Q: What does DFT-PBE give for WS<sub>3</sub> (tungsten trisulfide) in P6/mmm?
A: The bulk elastic modulus is 73 GPa.